Task: estimate the r²SCAN on r²SCAN+rVV10 geometries result for a C atom (in a molecule with no bond to the surface; bonded to O and 2 C; one of 6 alike) of intact adsorbed Ir(acac)3 on hydroxylated α-Al2O3(0001), with 15.3 bridging OH per nm² (coverage 0.73 per nm²).
Answer: ground-state q_Bader(C) 0.69 e, atoms-in-molecules (AIM) charge on C with the core vacancy present and its charge counted -0.41 e, gain in QTAIM electron population of the adsorbate due to the core hole (exaggerates the charge transfer) 0.05 and initial-state C 1s CLS range over like atoms (max − min) 0.05 eV

Task: estimate the r²SCAN on r²SCAN+rVV10 geometries result for a C atom (in C2H5Zn; bonded to 3 H and C) of the adsorbed product of the step O-H* + ZnEt2 → O-ZnEt* + C2H6 on hydroxyl-covered hexagonal La₂O₃(0001) bearing 10.0 OH groups per square nanometer (adsorbed at an areal density of 0.83/nm²) (remark: one of several forms of this termination; the surface is metastable, as it has a lower form; the product may have lower forms).
Answer: ground-state q_Bader(C) 0.04 e

Q: What does r²SCAN on r²SCAN+rVV10 geometries give for a C atom (bonded to 2 H, C and S) of intact adsorbed EtSH on bare Si(111), with adatoms and rest atoms (2×2) (adsorbed at an areal density of 0.65/nm²) (remark: the real surface's full reconstruction is left out; at best metastable, as a reacted form is lower)?
A: The ground-state q_Bader(C) is -0.12 e.

Q: What does r²SCAN on r²SCAN+rVV10 geometries give for a C atom (in C2H5; bonded to 3 H and C, and to Ta of the surface) of reacted ZnEt2 (split into C2H5Zn (on Ta) and C2H5 (on Ta)) on bare (110)-oriented tantalum surface (adsorbed at an areal density of 0.81/nm²) (remark: other products may be lower)?
A: The ground-state q_Bader(C) is -0.09 e, the atoms-in-molecules (AIM) charge on C with the core vacancy present and its charge counted is -1.13 e and the gain in QTAIM electron population of the adsorbate due to the core hole (exaggerates the charge transfer) is 0.58.

Task: estimate the r²SCAN on r²SCAN+rVV10 geometries result for a C atom (in C4H10AlO; bonded to H, O and 2 C) of the adsorbed product of the step O-H* + AlMe2(OiPr) → O-AlMe(OiPr)* + CH4 on (010) β-Ga₂O₃ hydroxylated to 5.8 bridging and 5.8 terminal OH/nm² (adsorbed at an areal density of 0.73/nm²) (remark: the product may have lower forms).
Answer: ground-state q_Bader(C) 0.49 e, atoms-in-molecules (AIM) charge on C with the core vacancy present and its charge counted -0.57 e and gain in QTAIM electron population of the adsorbate due to the core hole (exaggerates the charge transfer) 0.14

Task: estimate the r²SCAN on r²SCAN+rVV10 geometries result for a C atom (in C5H5; bonded to H and 2 C, and to W of the surface; C-C 1.47 to 1.48 Å, C-surface W 2.36 Å; one of 2 alike) of the adsorbed product of the step CoCp2 → Co(C5H5)* + C5H5* on bare (110)-oriented tungsten surface (adsorbed at an areal density of 0.88/nm²) (remark: the product may have lower forms).
Answer: ground-state q_Bader(C) -0.31 e, atoms-in-molecules (AIM) charge on C with the core vacancy present and its charge counted -1.23 e, gain in QTAIM electron population of the adsorbate due to the core hole (exaggerates the charge transfer) 0.88 and initial-state C 1s CLS range over like atoms (max − min) 0.24 eV

Task: estimate the r²SCAN on r²SCAN+rVV10 geometries result for a C atom (in C6H16N2Zr; bonded to 3 H and N; one of 2 alike) of the adsorbed product of the step O-H* + O-Zr(NEtMe)3* → (O)2Zr(NEtMe)2* + HNEtMe (earlier: Zr(NEtMe)4 binds at O-H and loses NEtMe as HNEtMe) on amorphous SiO2 with 4.1 OH per nm² (coverage 0.69 per nm²) (remark: one small patch, and a learned potential made the glass; the surface is metastable, as it has a lower form; the product may have lower forms).
Answer: ground-state q_Bader(C) 0.37 e, atoms-in-molecules (AIM) charge on C with the core vacancy present and its charge counted -0.76 e and gain in QTAIM electron population of the adsorbate due to the core hole (exaggerates the charge transfer) 0.08

Task: estimate the r²SCAN on r²SCAN+rVV10 geometries result for a C atom (in CO; bonded to O, and to Co of the surface; one of 2 alike) of the adsorbed product of the step Co(C5H5)(CO)* → Co(C5H5)* + CO* (earlier: CoCp(CO)2 dissociates at its bond to CO) on bare (0001)-oriented cobalt surface (adsorbed at an areal density of 1.19/nm²) (remark: the product may have lower forms).
Answer: ground-state q_Bader(C) 0.86 e, atoms-in-molecules (AIM) charge on C with the core vacancy present and its charge counted 0.17 e, ground-state spin moment localized on C -0.03 Bohr magnetons, local spin magnetic moment on C in the core-hole state -0.13 Bohr magnetons and gain in QTAIM electron population of the adsorbate due to the core hole (exaggerates the charge transfer) 1.11

Task: estimate the r²SCAN on r²SCAN+rVV10 geometries result for a C atom (in C2H6N; bonded to 3 H and N; one of 2 alike) of the adsorbed product of the step Ti(NMe2)4 → Ti(NMe2)3* + NMe2* on bare Ir(111) (coverage 0.98 per nm²) (remark: the product may have lower forms).
Answer: ground-state q_Bader(C) 0.33 e, atoms-in-molecules (AIM) charge on C with the core vacancy present and its charge counted -0.77 e, gain in QTAIM electron population of the adsorbate due to the core hole (exaggerates the charge transfer) 0.64 and initial-state C 1s CLS range over like atoms (max − min) 0.10 eV

Task: estimate the r²SCAN on r²SCAN+rVV10 geometries result for a C atom (bonded to H, 2 C and Pt) of intact adsorbed Pt(MeCp)Me3 on bare Ge(100), with buckled dimers (p(2×2)) (coverage 0.78 per nm²) (remark: partly dissociated, with a bond stretched by over 18%; at best metastable, as a reacted form is lower).
Answer: ground-state q_Bader(C) -0.06 e

Task: estimate the r²SCAN on r²SCAN+rVV10 geometries result for a C atom (bonded to H and 2 C; one of 5 alike) of intact adsorbed aniline on hydroxylated anatase TiO₂(001) slab with 4.7 terminally bound OH per nm² of surface (adsorbed at an areal density of 0.78/nm²) (remark: the real surface's full reconstruction is left out).
Answer: ground-state q_Bader(C) -0.11 e, atoms-in-molecules (AIM) charge on C with the core vacancy present and its charge counted -1.25 e, gain in QTAIM electron population of the adsorbate due to the core hole (exaggerates the charge transfer) 0.12 and initial-state C 1s CLS range over like atoms (max − min) 0.16 eV

Q: What does r²SCAN on r²SCAN+rVV10 geometries give for a C atom (in C5HF6O2; bonded to 3 F and C; C-F 1.33 to 1.38 Å, C-C 1.53 Å) of reacted hexafluoroacetylacetone (enol) (split into C5HF6O2 (on Y) and H (on O)) on fluorinated bixbyite Y2O3(111), with 3.1 bridging F per nm² (coverage 0.52 per nm²) (remark: other products may be lower)?
A: The ground-state q_Bader(C) is 1.81 e.

Task: estimate the r²SCAN on r²SCAN+rVV10 geometries result for a C atom (in C9H21O3Ti; bonded to 3 H and C; C-C 1.51 Å; one of 4 alike) of the adsorbed product of the step Ti(OiPr)4 → Ti(OiPr)3* + OiPr* on bare wurtzite ZnO(10-10) (coverage 0.75 per nm²) (remark: the product may have lower forms).
Answer: ground-state q_Bader(C) 0.02 e, atoms-in-molecules (AIM) charge on C with the core vacancy present and its charge counted -1.12 e, gain in QTAIM electron population of the adsorbate due to the core hole (exaggerates the charge transfer) 0.19 and initial-state C 1s CLS range over like atoms (max − min) 0.37 eV

Task: estimate the r²SCAN on r²SCAN+rVV10 geometries result for a C atom (bonded to 3 H and C; C-C 1.52 Å) of intact adsorbed SiH3(NiPr2) on clean (101̄0) surface of AlN (adsorbed at an areal density of 1.08/nm²) (remark: at best metastable, as a reacted form is lower).
Answer: ground-state q_Bader(C) -0.06 e, atoms-in-molecules (AIM) charge on C with the core vacancy present and its charge counted -1.12 e and gain in QTAIM electron population of the adsorbate due to the core hole (exaggerates the charge transfer) 0.13

Task: estimate the r²SCAN on r²SCAN+rVV10 geometries result for a C atom (in C2H3O2; bonded to 3 H and C) of the adsorbed product of the step OH* + AcOH → OAc* + H2O on hydroxylated bixbyite In2O3(111), with 3.4 bridging OH per nm² (coverage 0.56 per nm²) (remark: the product may have lower forms).
Answer: ground-state q_Bader(C) -0.03 e, atoms-in-molecules (AIM) charge on C with the core vacancy present and its charge counted -1.09 e and gain in QTAIM electron population of the adsorbate due to the core hole (exaggerates the charge transfer) 0.14

Q: What does r2SCAN give for a Cᵢ center in titanium diboride [#191] (another low-energy site, C coordinated by 4 B and 2 Ti, 1.54 Å from the closest ideal Ti lattice site)?
A: The Bader charge on C is -1.74 e and the C Bader volume is 8.9 Å^3.

Q: What does r²SCAN on r²SCAN+rVV10 geometries give for a C atom (bonded to 3 H and N; one of 6 alike) of intact adsorbed HfCp(NMe2)3 on bare Pnma-NiSi(010) (shortest cell edge along b) (adsorbed at an areal density of 0.44/nm²) (remark: the thin slab distorts; the surface is metastable, as it has a lower form)?
A: The ground-state q_Bader(C) is 0.33 e, the atoms-in-molecules (AIM) charge on C with the core vacancy present and its charge counted is -0.79 e, the gain in QTAIM electron population of the adsorbate due to the core hole (exaggerates the charge transfer) is 0.42 and the initial-state C 1s CLS range over like atoms (max − min) is 0.58 eV.

Task: estimate the r²SCAN on r²SCAN+rVV10 geometries result for a C atom (bonded to 2 O and C) of intact adsorbed acetic acid on bare In0.5Ga0.5As(110) (coverage 0.69 per nm²) (remark: the alloy is an ordered stand-in; less sure, as electrons probably drifted into a level that the hole pulls down).
Answer: atoms-in-molecules (AIM) charge on C with the core vacancy present and its charge counted 0.39 e and gain in QTAIM electron population of the adsorbate due to the core hole (exaggerates the charge transfer) 0.67

Q: What does r²SCAN on r²SCAN+rVV10 geometries give for a C atom (bonded to 3 H and O; one of 4 alike) of intact adsorbed Ge(OMe)4 on bare (111)-oriented copper surface (adsorbed at an areal density of 1.14/nm²) (remark: at best metastable, as a reacted form is lower; the hole is probably overscreened in this small cell; a charge-transfer final state, so the main line may lie higher)?
A: The atoms-in-molecules (AIM) charge on C with the core vacancy present and its charge counted is -0.57 e and the gain in QTAIM electron population of the adsorbate due to the core hole (exaggerates the charge transfer) is 0.63.

Task: estimate the r2SCAN result for an additional C atom in a-Ru₇₂B₂₈ (in one cell, at the highest saddle of the easiest endless path, with nearby atoms Ru 1.89, Ru 1.90, Ru 2.05, Ru 2.13, Ru 2.31 Å away) (remark: a learned potential made the glass).
Answer: Bader charge on C -0.67 e, est. partial vol. of C 7.0 Å^3 and largest single-atom displacement in the host matrix (species: B) 0.70 Å

Q: What does r²SCAN on r²SCAN+rVV10 geometries give for a C atom (bonded to 3 H and C; C-C 1.54 Å) of intact adsorbed ZnEt2 on fluorinated m-HfO₂(001) with 7.6 bridging F/nm² (adsorbed at an areal density of 0.95/nm²) (remark: one of several forms of this termination; the surface is metastable, as it has a lower form)?
A: The ground-state q_Bader(C) is 0.06 e, the atoms-in-molecules (AIM) charge on C with the core vacancy present and its charge counted is -1.09 e and the gain in QTAIM electron population of the adsorbate due to the core hole (exaggerates the charge transfer) is 0.12.

Task: estimate the r²SCAN on r²SCAN+rVV10 geometries result for a C atom (bonded to H and 2 C) of intact adsorbed 2,2,6,6-tetramethyl-3,5-heptanedione (enol) on O(2×2)/Ru(0001) surface with hcp-site O at 1/4 ML coverage (adsorbed at an areal density of 0.57/nm²).
Answer: ground-state q_Bader(C) 0.09 e, atoms-in-molecules (AIM) charge on C with the core vacancy present and its charge counted -1.29 e and gain in QTAIM electron population of the adsorbate due to the core hole (exaggerates the charge transfer) 0.65

Q: What does r2SCAN give for a nearest-neighbor Hᵢ–Sc_Si pair in 4H-carborundum (4H polytype, -2 charge state, Si site with 4 C neighbors at 1.88–1.89 Å)?
A: The Bader charge on a single C atom at 2.0 Å from the defect centre is -2.65 e, the q_Bader(C) averaged over 2 atoms 2.1 Å from the defect center is -2.64 e, the q_Bader(Si) averaged over 3 atoms 2.3 Å from the defect center is 2.75 e, the q_Bader(C) averaged over 3 atoms 2.9 Å from the defect center is -2.73 e, the Bader charge on a single C atom at 3.1 Å from the defect centre is -2.68 e and the q_Bader(Si) averaged over 2 atoms 3.2 Å from the defect center is 2.74 e.

Task: estimate the r²SCAN on r²SCAN+rVV10 geometries result for a C atom (in C4H10Al; bonded to 3 H and C; one of 2 alike) of reacted AlEt3 (split into C4H10AlCl (with Cl from the slab, with no bond to the surface) and C2H5 (on Si)) on (2×1)-reconstructed Si₀.₅Ge₀.₅(100) with each dimer atom capped by a single Cl (adsorbed at an areal density of 0.82/nm²) (remark: one random arrangement of the alloy; other products may be lower).
Answer: ground-state q_Bader(C) 0.03 e, atoms-in-molecules (AIM) charge on C with the core vacancy present and its charge counted -1.09 e, gain in QTAIM electron population of the adsorbate due to the core hole (exaggerates the charge transfer) 0.10 and initial-state C 1s CLS range over like atoms (max − min) 0.05 eV